Simulation summary

At the r2SCAN+rVV10 level, antipolar orthorhombic (Pbca) ZrO2 with Nb on 3.12% of the cation sites and N on 1.56% of the anion sites (stress-free, one quasi-random Zr31NbO63N cell) (remark: not checked against measurements) shows an energy relative to the polar Pca21 phase of -11.5 meV per formula unit.
At the rev-vdW-DF2 level, the reaction CH2CHCHCH* → CHCHCHCH* + H* on N/Ti-terminated TiN(100) shows a C-H distance in the transition state (breaking bond) of 1.58 Å, a magnitude of the transition state's imaginary frequency (rigid slab) of 941 cm-1, a net Bader charge on the adsorbate in the transition state of -0.68 e and a zero-point correction to the forward barrier of -0.13 eV.
According to r2SCAN+rVV10, one Sn atom on free-standing monolayer h-BN with a six-atom hole (one ring) whose 6 rim atoms each carry one H (adsorbed state, relaxed) (remark: this method missed its lab check) has a distance from the sheet's mid-plane of 2.58 Å.
According to DFT (PBEsol), a 6-atom Rh cluster on Mo(110) (unreacted with the surface) (remark: the same calculation in r2SCAN+rVV10 missed its lab check) has an energy of the heaped or upright form less the flat-lying form of 2.73 eV.
At the PBEsol + non-self-consistent spin-orbit coupling on rescaled r2SCAN geometries level, a free-standing 0.81 nm thick (111) film of RhSi (P213) (12 atomic layers, unlike faces with the top one Rh-terminated and cut 0.81 Å above the next Si layer, 300 K, current along [10-1]) (remark: not checked against measurements; very sensitive to the Fermi level) shows a ballistic conductance per width (Fermi level shifted by -0.2 eV) of 2.64 G₀/nm, a ballistic conductance per width (Fermi level shifted by -0.1 eV) of 3.55 G₀/nm, a ballistic conductance per width (Fermi level shifted by +0.1 eV) of 1.15 G₀/nm and a ballistic conductance per width (Fermi level shifted by +0.2 eV) of 0.120 G₀/nm.
At the hybrid DFT (HSE06) level, interstitial Cl in GaAl7N8 (Cm) (an ordered alloy) shows a distance from the Cl atom to its nearest neighbour, N (charge +1) of 1.68 Å and a distance from the Cl atom to its nearest neighbour, Al (charge -1) of 2.18 Å.
At the r2SCAN+rVV10 level, layered hexagonal (held flat) AlN with Mg on 25% of the cation sites and Zr on 25% of the cation sites (stress-free, one quasi-random Al24Mg12Zr12N48 cell) shows a mean Bader charge of Al of 2.51 e, a mean Bader charge of Mg of 1.70 e, a mean Bader charge of Zr of 2.30 e and a mean Bader charge of N of -2.25 e.
According to hybrid DFT (HSE06), a vacancy of O next to a vacancy of Zn in InGaZnO4 (P2/m) (with its cations ordered, in its lowest form at each charge) (remark: the supercell may bias an open shell's anisotropy; not checked against measurements) has a slope of the formation energy with tensile biaxial strain in the (001) plane (charge +1, Fermi level at the valence band top) of -109 meV/% and a slope of the formation energy with tensile strain under uniaxial stress along [100] (charge +1, Fermi level at the valence band top) of -77 meV/%.
At the HSE06 on r2SCAN geometries level, an In atom (bonded to 6 O at 2.06 to 2.29 Å) in non-crystalline In–Ga–Zn oxide with [In]:[Ga]:[Zn] = 1:1:2 (sample 4, generated by quenching, no defect introduced) (remark: such values missed their lab check, which had only other elements; a learned potential made the glass) shows a quadrupole coupling C_Q of ¹¹⁵In of 171 MHz.
According to transition-state theory on ωB97M-V//r2SCAN+rVV10, the reaction SiH4 → SiH3* + H* (opening one of the surface's Si-Si bonds) on Si(110) slab with one H adsorbed on each Si atom of the top layer (1.25 nm² periodic slab, gas held at 10 Pa) (remark: r2SCAN+rVV10 missed its lab check on sticking probabilities; the product can fall back, so it assumes a further step that takes 1 s; with estimated vibrations) has a log10 of the net rate per site in s⁻¹, ignoring competing reactions (150 °C) of -31.0, a log10 of the net rate per site in s⁻¹, ignoring competing reactions (250 °C) of -24.7, a log10 of the net rate per site in s⁻¹, ignoring competing reactions (350 °C) of -20.4 and a log10 of the net rate per site in s⁻¹, ignoring competing reactions (450 °C) of -17.8.
At the DFT (r2SCAN) level, polar orthorhombic (Pca21) Hf0.5Zr0.5O2 with Y on 6.25% of the cation sites and compensating vacancies on 1.56% of the O sites ((001) film at +2% biaxial strain, one quasi-random Hf15Zr15Y2O63 cell, uniform polarization reversal through the tetragonal structure) (remark: not checked against measurements; the tetragonal structure is no minimum here, so the path may pass by others) shows an energy of the reversed state relative to the start, with the dopants left in place of 14.4 meV per formula unit and a spontaneous polarization (half the charge switched along c) of 39.2 μC/cm².
According to RPBE + transition-state theory with a kT/h prefactor, a C dangling bond (three Si back bonds) near the interface of SiO2 with the polar faces of 4H-SiC (0.8 Å into the 4H-SiC from interface 2, the C face, (000-1), of 4H-SiC against SiO2, total charge 0, reaction: among the atoms of C• + HCl, a step that breaks Cl-H and forms Si-Cl and O-H) (remark: one path at one site in one model; a more direct path may be much lower; not checked against measurements) has a log10 of the zero-point-corrected forward rate per second (at 125 °C) of -6.7 and a log10 of the zero-point-corrected forward rate per second (at 400 °C) of 1.5.
At the PBE0-D3(BJ)//ωB97X-D3(BJ) level, the ZrHF⁺ + F + 2e⁻ channel in electron ionization of gaseous ZrHF2 (remark: not checked against measurements) shows a thermochemical threshold energy at 0 K of 13.84 eV.
According to hybrid DFT (HSE06), Cu3Sn (P63/mmc) (remark: not checked against measurements) has a Fermi surface area summed over both spins of 30.6 Å⁻², a mean Fermi velocity of 12.9 ×10⁵ m/s and a density of states at the Fermi level of 0.210 states/(eV atom).
At the r2SCAN+rVV10 on rescaled rev-vdW-DF2 geometries level, the NiAl(110) slab with one Ag atom substituted at the Ni site 2.1 Å below its Al/Ni-terminated surface (remark: the same calculation in rev-vdW-DF2 missed its lab check on pure metals) shows a substitution energy (Ag taken from solid Ag, Ni returned to ferromagnetic solid Ni) of 1.67 eV and a segregation energy (from the like site 4.2 Å deep, negative if this site is favored) of -0.19 eV.
At the r2SCAN+rVV10 level, a supported Ir_4 cluster on 1L PtSe2 (1T polytype) (putative global minimum, unreacted with the surface) (remark: this method missed its lab check; a much lower form may have been missed; rests on an intact structure that is metastable against reacting with the surface) shows a binding energy per atom against isolated adatoms (positive if bound) of 1.68 eV, an energy to detach one atom as an isolated adatom of 2.81 eV, an energy per atom relative to the bulk metal of 3.01 eV, a binding energy per atom against free atoms (positive if bound) of 4.56 eV and an energy to split into adsorbed clusters of 2 and 2 atoms of 3.71 eV.
At the r2SCAN on PBEsol geometries level, randomly distributed N interstitials in orthorhombic nickel monosilicide (No. 62) (c = 12.0/100 per lattice site) (remark: a cell changed shape, which a film might not allow) shows a rough share of the projected density of states at the Fermi level (on Ni) of 80 %, a rough share of the projected density of states at the Fermi level (on Si) of 15 % and a rough share of the projected density of states at the Fermi level (on N) of 5 %.
According to hybrid DFT (HSE06), chromium interstitial embedded in the layer of an unsupported 2H-MoTe2 monolayer (remark: a hybrid suits the metal reservoir poorly; not checked against measurements) has a formation energy when neutral (from bcc Cr) of 1.74 eV.
At the LAK on r2SCAN geometries level, an In atom (with a share of the trapped electrons; neighbours O at 2.13, 2.23, 2.26 and 2.34 Å; nearest metal In at 2.85 Å; 2.78 Å from the defect) at interstitial H (charge -1; as a hydroxyl; nearest metals Zn at 2.6 Å, Ga at 2.6 Å, In at 2.8 Å, Ga at 2.9 Å and Zn at 3.3 Å) in non-crystalline In–Ga–Zn oxide with [In]:[Ga]:[Zn] = 3:2:1 (remark: such values missed their lab check, which had only other elements; a learned potential made the glass; metals trap two of the electrons, and in HSE06 such forms are almost never as stable as charge +1; includes a lasting rearrangement of the glass) shows a quadrupole coupling C_Q of ¹¹⁵In of -281 MHz and a field-gradient asymmetry η of 0.09.
At the RPBE//r2SCAN+rVV10 level, the removal of one surface atom as CO(g) on originally adsorbate-free diamond(100) with rows of non-buckled dimers in 2×1 order, with 7.9 O nm⁻² added by adsorption (1.01 nm² slab cell) (remark: not checked against measurements; a rebuilt layer, which a real surface needn't reach; an upper bound; its electronic state is in doubt; r2SCAN+rVV10's magnetism here may be an artefact) shows a removal energy (at the easiest site found, with any ligands taken from the surface) of 1.45 eV.
At the hybrid DFT (HSE06) level, a Pt_i center in cubic indium monophosphide (No. 216) (remark: a lower state may be missing; spin-orbit coupling matters here, and is left out; less sure for a partly filled d or f shell; this method missed its lab check) shows a transition level above valence band (+1/0) of 0.39 eV and a transition level below conduction band (+1/0) of 1.03 eV.
According to DFT (LDA), polar orthorhombic (space group No. 29) Hf0.5Zr0.5O2 co-substituted with Gd (3.12% of cation sites) and Ga (3.12% of cation sites) plus compensating O-site vacancies (1.56% of O sites) (zero external stress, single Hf15Zr15GdGaO63 SQS cell, concerted ferroelectric switching via tetragonal geometry) (remark: not checked against measurements) has an energy of the reversed state relative to the start, with the dopants left in place of 21.6 meV per formula unit and a spontaneous polarization (half the charge switched along c) of 49.6 μC/cm².
According to TASK on r2SCAN geometries, SiGe (F-43m) with P on 6.25% of the Si sites (1.5×10²¹ cm⁻³) (ordered alloy, periodic array of neutral dopants, at the undoped r2SCAN lattice, no spin-orbit coupling) (remark: not checked against measurements) has a Fermi level above the conduction band edge (undoped host with as many electrons in rigid bands) of 0.369 eV and a density of states at the Fermi level (undoped host with as many electrons in rigid bands) of 6.4e+21 per eV per cm³.
According to optB88-vdW//r2SCAN+rVV10, the reaction O-H* + BuCCH → O-(BuCCH·H)* (BuCCH = 1-hexyne) on amorphous HfO2 with 6.7 OH/nm² (in-plane cell area 1.19 nm²) (remark: not checked against measurements; one patch of a glass that a learned potential made) has a reaction energy (from the separated reactants to the adsorbed products, with the surface annealed) of -2.10 eV.
At the PBEsol ΔSCF on r2SCAN+rVV10 geometries level, a C atom (in CH3O2S; bonded to 3 H and S) of reacted MeSO3H (split into CH3O2S (on Co) and OH (on Co)) on bare Co(0001) (coverage 1.19 per nm²) (remark: its lab check passed, but had no case like this; other products may be lower) shows a core-level C 1s binding energy (from the Fermi level, calibrated to one measured line) of 285.14 eV.
At the HSE06 on r2SCAN geometries level, Ge (Fd-3m) with As on 1.56% of the Ge sites (6.8×10²⁰ cm⁻³) (periodic array of neutral dopants, at the undoped r2SCAN lattice, no spin-orbit coupling, conduction band edge taken at L) (remark: not checked against measurements) shows a dopant scattering potential for electrons (rms matrix element times cell volume, between states 0.96 Å⁻¹ apart and 0.02 eV from the band edge) of 110 eV Å³.
At the r2SCAN-D4//ωB97X-D3(BJ) level, the formation of the GeOCl⁺/Cl⁻ ion pair in electron collisions with free GeOCl2 molecules (remark: not checked against measurements) shows a thermochemical threshold energy at 0 K of 9.28 eV.
At the rev-vdW-DF2 on r2SCAN+rVV10 geometries level, the reaction Ge-O + H2 → Ge-H + H-O of one molecule with one Ge-O bond in amorphous GeO2 (at one 1.77 Å bond picked for a low transition state, with the attacked Ge bonded to 4 O, and the leaving O to 2 Ge at an angle of 116° to the bond) (remark: barely checked against measurements; a learned potential made the glass; probably about 0.2 eV too low, to judge by coupled cluster on molecules; reducing the cations instead may be far more favourable) shows a transition-state energy (relative to the free gas and the empty glass) of 1.26 eV and an activation barrier (from the molecule's lowest state beside the bond) of 1.36 eV.
According to DFT (PBEsol), a V_Si center in hexagonal pentatitanium trisilicide (No. 193) (remark: the same calculation in r2SCAN missed its lab check on diffusion in compounds) has a migration barrier (along c) of 2.19 eV and an activation energy of diffusion, formation plus migration (along c, stoichiometric crystal at 300 °C) of 4.35 eV.
At the rev-vdW-DF2//r2SCAN+rVV10 level, the etch step (*Si)2(*SiH)GeH + F2(g) → (*Si)2GeHF + *SiHF (F2 breaking the Ge-Si dimer bond) on Si0.5Ge0.5(100)-(2×1) with one H per dimer atom (initial bond lengths at one Ge site: Ge–H 1.54 Å, Ge–Si 2.40, 2.41, 2.44 Å, cell area 1.22 nm²) (remark: not checked against measurements; one random arrangement of the alloy) shows a reaction energy (from the separated reactants to the product) of -6.73 eV and a reaction energy (from the separated reactants to the product, at the best site found) of -6.88 eV.
According to r2SCAN ΔSCF, an O atom (neighbours In at 2.05 Å (which has 5 O), In at 2.10 Å (6 O), In at 2.12 Å (6 O)) in non-crystalline In–Ga–Zn oxide with [In]:[Ga]:[Zn] = 5:1:3 (sample 3, generated by quenching, no defect introduced) (remark: not checked against measurements; a learned potential made the glass) has a core-level O 1s binding-energy shift (relative to its element's mean in the defect-free film) of -0.56 eV.
According to transition-state theory on optB88-vdW//r2SCAN+rVV10, tricarbonyl(trimethylenemethane)ruthenium adsorbed on a full inhibitor layer of acetylacetone (enol) (bound by Hacac + OH* → C5H7O2* + H2O; 2.0 per nm²), less one molecule per cell, on amorphous TiO2 with 4.1 OH/nm² (in-plane cell area 1.46 nm²) (remark: not checked against measurements; one patch of a glass that a learned potential made; with estimated vibrations) has a Arrhenius activation energy of molecular desorption (250 °C) of 0.85 eV, a log10 of the rate constant of molecular desorption in s⁻¹ (150 °C) of 7.4, a log10 of the rate constant of molecular desorption in s⁻¹ (250 °C) of 9.4 and a log10 of the rate constant of molecular desorption in s⁻¹ (350 °C) of 10.7.